Simulation summary

formula; system; method; remark; result
an O vacancy with added S near the interface of amorphous Al2O3 on amorphous InGaZnO4; 2.0 Å into the amorphous Al2O3 from interface 1; HISS; "one site in one model; a metastable level in HSE06; the same calculation in HSE06 missed its lab check"; +1/0 trap level above the valence band edge of amorphous InGaZnO₄ 1.59 eV
interstitial-type H defect near the boundary of non-crystalline SiO₂ on non-crystalline InGaZnO₄; within amorphous SiO₂, 6.0 Å off interface 2, attached to 1 O in charge state q = +1, to 1 Si in charge state q = -1; HISS; "one site in one model; one charge is only metastable; its depth differs with its charge; the same calculation in HSE06 missed its lab check"; "+1/0 trap level above the valence band edge of amorphous InGaZnO₄ 6.79 eV; +1/-1 trap level above the valence band edge of amorphous InGaZnO₄ 5.28 eV; 0/-1 trap level above the valence band edge of amorphous InGaZnO₄ 3.77 eV"